Formula; Symmetry; Case; Method; Remark; Result
ZrSiO4; I41/amd; La on Zr's site next to P on Si's site, charge -2; DFT-r2SCAN; "such values missed their lab check; the frozen core may make Si's shifts 10 to 20% too large"; initial-state ΔBE(Si 2p) vs. defect-free crystal (single atom at r = 3.1 Å from defect center) -0.40 eV
HfSiO4; I41/amd; Al on Si's site next to Si on Hf's site, charge -1; DFT-r2SCAN; "such values missed their lab check; the frozen core may make Si's shifts 10 to 20% too large"; "initial-state ΔBE(Si 2p) vs. defect-free crystal (single atom at r = 1.7 Å from defect center) 2.07 eV; initial-state ΔBE(Si 2p) vs. defect-free crystal (single atom at r = 3.1 Å from defect center) -0.88 eV; initial-state ΔBE(Si 2p) vs. defect-free crystal (single atom at r = 3.9 Å from defect center) 0.16 eV"
4H-SiC; P63mc; complex formed by a boron-for-silicon substitution and a scandium-for-silicon substitution, polytype 4H, defect charge 0, Si position with 4-fold C coordination at 1.88-1.89 Å; DFT-r2SCAN; such values missed their lab check; "initial-state ΔE_B(Si 2p) w.r.t. perfect crystal (one atom at r = 2.7 Å from defect center, higher-valued of 2 site types at this r) 0.28 eV; initial-state ΔBE(Si 2p) vs. defect-free crystal (single atom at r = 2.8 Å from defect center) 0.26 eV; initial-state ΔBE(C 1s) vs. defect-free crystal (single atom at r = 2.8 Å from defect center) 1.80 eV; initial-state ΔBE(C 1s) vs. defect-free crystal (single atom at r = 3.4 Å from defect center) 0.57 eV; initial-state ΔBE(C 1s) vs. defect-free crystal (single atom at r = 3.5 Å from defect center) -0.88 eV; initial-state ΔBE(Si 2p) vs. defect-free crystal (single atom at r = 3.9 Å from defect center) -0.05 eV"
c-Si; -; complex formed by a substitutional tellurium atom and a substitutional zinc atom, q = 0; DFT-r2SCAN; "such values missed their lab check; one k-point can split like atoms by about 0.3 eV; the frozen core may make Si's shifts 10 to 20% too large"; "initial-state E_B(defective) − E_B(pristine) for Si 2p, averaged over 3 atoms 2.9 Å from the defect center -0.70 eV; initial-state E_B(defective) − E_B(pristine) for Si 2p, averaged over 3 atoms 3.3 Å from the defect center 0.70 eV; initial-state E_B(defective) − E_B(pristine) for Si 2p, averaged over 5 atoms 4.0 Å from the defect center -0.12 eV; initial-state E_B(defective) − E_B(pristine) for Si 2p, averaged over 3 atoms 4.7 Å from the defect center -0.19 eV"
α-quartz SiO2; -; complex formed by a boron-for-silicon substitution and an interstitial copper atom, q = 0; DFT-r2SCAN; such values missed their lab check; "initial-state ΔBE(Si 2p) vs. defect-free crystal (single atom at r = 3.7 Å from defect center) -0.36 eV; initial-state ΔBE(Si 2p) vs. defect-free crystal (single atom at r = 4.1 Å from defect center) 0.62 eV; initial-state ΔBE(O 1s) vs. defect-free crystal (single atom at r = 5.1 Å from defect center) 0.34 eV"